{"compound": "CH3F adsorbed on CoSi2(110) exposing both Co and Si atoms", "method": "optB88-vdW//rev-vdW-DF2", "remark": "the same calculation in rev-vdW-DF2 missed its lab check on binding energies", "harmonic Gibbs free energy of adsorption at 10 Pa and 200 °C [eV]": 0.69, "harmonic Gibbs free energy of adsorption at 10 Pa and 300 °C [eV]": 0.89, "harmonic Gibbs free energy of adsorption at 10 Pa and 400 °C [eV]": 1.08}
{"compound": "AlH2I adsorbate on D0₂₃-type ZrAl3(110), Al termination", "method": "r²SCAN+rVV10//rev-vdW-DF2", "remark": "the same calculation in rev-vdW-DF2 missed its lab check on binding energies", "harmonic Gibbs free energy of adsorption at 10 Pa and 200 °C [eV]": -1.20, "harmonic Gibbs free energy of adsorption at 10 Pa and 300 °C [eV]": -0.93, "harmonic Gibbs free energy of adsorption at 10 Pa and 400 °C [eV]": -0.66}
{"compound": "Al(CH3)Cl2 adsorbed on Al/Cu-terminated θ-CuAl2(101)", "method": "r²SCAN+rVV10//rev-vdW-DF2", "remark": "the same calculation in rev-vdW-DF2 missed its lab check on binding energies", "harmonic Gibbs free energy of adsorption at 10 Pa and 200 °C [eV]": -0.34, "harmonic Gibbs free energy of adsorption at 10 Pa and 300 °C [eV]": -0.09, "harmonic Gibbs free energy of adsorption at 10 Pa and 400 °C [eV]": 0.17}
{"compound": "SiH3Br on the Si/Ti-terminated C54 TiSi2(131) surface (a < b < c setting)", "method": "optB88-vdW//rev-vdW-DF2", "remark": "the same calculation in rev-vdW-DF2 missed its lab check on binding energies; some starts fell apart, so it may be short-lived", "harmonic Gibbs free energy of adsorption at 10 Pa and 200 °C [eV]": -0.40, "harmonic Gibbs free energy of adsorption at 10 Pa and 300 °C [eV]": -0.15, "harmonic Gibbs free energy of adsorption at 10 Pa and 400 °C [eV]": 0.09}
{"compound": "Al(EtCp)I2 adsorbed on Al-terminated Ni2Al3(10-11)", "method": "optB88-vdW//rev-vdW-DF2", "remark": "the same calculation in rev-vdW-DF2 missed its lab check on binding energies; an adsorbate's ring lies on the surface, and has nearly left its metal; some starts fell apart, so it may be short-lived", "harmonic Gibbs free energy of adsorption at 10 Pa and 200 °C [eV]": -1.65, "harmonic Gibbs free energy of adsorption at 10 Pa and 300 °C [eV]": -1.35, "harmonic Gibbs free energy of adsorption at 10 Pa and 400 °C [eV]": -1.06}
{"compound": "AlH(CH3)Cl adsorbate on Al/Cu-terminated η2-CuAl(001) slab (axes b < c < a)", "method": "RPBE//rev-vdW-DF2", "remark": "the same calculation in rev-vdW-DF2 missed its lab check on binding energies", "harmonic Gibbs free energy of adsorption at 10 Pa and 200 °C [eV]": -0.01, "harmonic Gibbs free energy of adsorption at 10 Pa and 300 °C [eV]": 0.26, "harmonic Gibbs free energy of adsorption at 10 Pa and 400 °C [eV]": 0.53}
{"compound": "CH3OH adsorbed on Al-terminated NiAl(100)", "method": "r²SCAN+rVV10//rev-vdW-DF2", "remark": "the same calculation in rev-vdW-DF2 missed its lab check on binding energies", "harmonic Gibbs free energy of adsorption at 10 Pa and 200 °C [eV]": 0.04, "harmonic Gibbs free energy of adsorption at 10 Pa and 300 °C [eV]": 0.27, "harmonic Gibbs free energy of adsorption at 10 Pa and 400 °C [eV]": 0.51}
{"compound": "N2H4* on Rh(100)", "method": "rev-vdW-DF2", "remark": "this method missed its lab check on binding energies", "harmonic Gibbs free energy of adsorption at 10 Pa and 200 °C [eV]": -0.39, "harmonic Gibbs free energy of adsorption at 10 Pa and 300 °C [eV]": -0.13, "harmonic Gibbs free energy of adsorption at 10 Pa and 400 °C [eV]": 0.12}
{"compound": "Hf/N-terminated HfN(100) surface with adsorbed CpHf(N(CH3)2)3", "method": "rev-vdW-DF2", "remark": "this method missed its lab check on binding energies; some starts fell apart, so it may be short-lived", "harmonic Gibbs free energy of adsorption at 10 Pa and 200 °C [eV]": -0.47, "harmonic Gibbs free energy of adsorption at 10 Pa and 300 °C [eV]": -0.10, "harmonic Gibbs free energy of adsorption at 10 Pa and 400 °C [eV]": 0.28}
{"compound": "cyclo[C(CH2CH3)(SiI3)CHCHCHCH] on NiSi(010), terminated by both Ni and Si, axes b < a < c", "method": "optB88-vdW//rev-vdW-DF2", "remark": "the same calculation in rev-vdW-DF2 missed its lab check on binding energies", "harmonic Gibbs free energy of adsorption at 10 Pa and 200 °C [eV]": -0.52, "harmonic Gibbs free energy of adsorption at 10 Pa and 300 °C [eV]": -0.17, "harmonic Gibbs free energy of adsorption at 10 Pa and 400 °C [eV]": 0.17}
{"compound": "HCl adsorbed on RuAl(110) exposing both Al and Ru atoms", "method": "optB88-vdW//rev-vdW-DF2", "remark": "the same calculation in rev-vdW-DF2 missed its lab check on binding energies", "harmonic Gibbs free energy of adsorption at 10 Pa and 200 °C [eV]": 0.58, "harmonic Gibbs free energy of adsorption at 10 Pa and 300 °C [eV]": 0.78, "harmonic Gibbs free energy of adsorption at 10 Pa and 400 °C [eV]": 0.98}
{"compound": "SiF2I2/HfSi(210) (Si termination, lattice parameters b < c < a)", "method": "rev-vdW-DF2", "remark": "this method missed its lab check on binding energies; an adsorbate has partly split", "harmonic Gibbs free energy of adsorption at 10 Pa and 200 °C [eV]": -0.79, "harmonic Gibbs free energy of adsorption at 10 Pa and 300 °C [eV]": -0.53, "harmonic Gibbs free energy of adsorption at 10 Pa and 400 °C [eV]": -0.28}
{"compound": "BH3* on Pt(111)", "method": "RPBE//rev-vdW-DF2", "remark": "the same calculation in rev-vdW-DF2 missed its lab check on binding energies", "harmonic Gibbs free energy of adsorption at 10 Pa and 200 °C [eV]": -0.57, "harmonic Gibbs free energy of adsorption at 10 Pa and 300 °C [eV]": -0.32, "harmonic Gibbs free energy of adsorption at 10 Pa and 400 °C [eV]": -0.07}
{"compound": "H2O adsorbed on Ti5Si3(0001) exposing both Si and Ti atoms", "method": "r²SCAN+rVV10//rev-vdW-DF2", "remark": "the same calculation in rev-vdW-DF2 missed its lab check on binding energies; run without spin, with rev-vdW-DF2's change with spin added; the program warned about an electronic state", "harmonic Gibbs free energy of adsorption at 10 Pa and 200 °C [eV]": 0.06, "harmonic Gibbs free energy of adsorption at 10 Pa and 300 °C [eV]": 0.28, "harmonic Gibbs free energy of adsorption at 10 Pa and 400 °C [eV]": 0.49}
{"compound": "MoO2I(ads) on the mixed Mo–Si termination of tetragonal MoSi2(110)", "method": "rev-vdW-DF2", "remark": "this method missed its lab check on binding energies", "harmonic Gibbs free energy of adsorption at 10 Pa and 200 °C [eV]": -3.43, "harmonic Gibbs free energy of adsorption at 10 Pa and 300 °C [eV]": -3.13, "harmonic Gibbs free energy of adsorption at 10 Pa and 400 °C [eV]": -2.84}
{"compound": "BH2N(C(CH3)(NCH3))(CH3) adsorbed at the (10-11) facet of Ru", "method": "RPBE//rev-vdW-DF2", "remark": "the same calculation in rev-vdW-DF2 missed its lab check on binding energies; a lower, chelated state may have been missed", "harmonic Gibbs free energy of adsorption at 10 Pa and 200 °C [eV]": -0.14, "harmonic Gibbs free energy of adsorption at 10 Pa and 300 °C [eV]": 0.19}